Simulation summary

We ran r2SCAN+U on triclinic TcMnI3Br3 (P1) and found that its cell volume per atom is 35.5 Å^3/atom. When rhombohedral Al4GaCo4Mn (R-3m) is calculated with r2SCAN, the cell volume per atom is 11.9 Å^3/atom.